Computed values

Task: estimate the AM05 result for Ba1 Bi4 Cd4 S2 Sr3 (Amm2) (under an applied pressure of 6 GPa).
Answer: calculated energy gap 0.00 eV

Task: estimate the AM05 result for Al2 Ga2 Lu1 (I4/mmm) ((001)-plane biaxial strain: +2%, cell clamped out of plane).
Answer: density of states within about 0.2 eV of the Fermi energy 0.427 states/eV per atom

Task: estimate the GGA-PBEsol result for Ag4 Au1 Zn4 (I4/mmm).
Answer: compression modulus 119 GPa

Task: estimate the HSE06 hybrid DFT result for Li2 O4 Rb2 Rh1 (C2/m) (with the lattice vectors of K2Li2RhO4).
Answer: maximum local spin moment 0.615 Bohr magnetons

Q: What does r²SCAN0 give for S3 Se3 Ti1 Zr2 (R3) (-0.5% strain applied along the [11-20] axis)?
A: The calculated energy gap is 1.85 eV.

Task: estimate the GGA-PBEsol result for Rh6MnCuGa8 (I4/mmm).
Answer: calculated energy gap 0.00 eV

Task: estimate the GGA-PBEsol result for Al2 Dy1 Ni1 (Cmcm).
Answer: length of lattice vector a 4.030 Å, b lattice parameter 9.993 Å, c-axis lattice parameter 6.879 Å, density 6.598 g/cm^3 and average nearest-neighbor distance 2.522 Å

Task: estimate the HSE06+D3(BJ) result for Bi2 Se9 Y4 (P-1) (remark: doubtful).
Answer: effective mass of electrons 0.61 m_0

Q: What does GGA-PBEsol give for Be3 Mg2 S4 Se1 (Imm2)?
A: The calculated energy gap is 2.24 eV.

Task: estimate the PET-OMat-S (machine-learned potential) result for Be1 Pb3 S4 (I-42m).
Answer: formation energy per atom -0.46 eV atom⁻¹

Task: estimate the DD-RSH-CAM result for Ba1 K2 Mn1 O8 V2 (P-3m1).
Answer: calculated energy gap 6.77 eV

Task: estimate the Stillinger-Weber (force field) result for Hg5SeTe4 (I-4m2).
Answer: volume per atom 32.5 Å^3/atom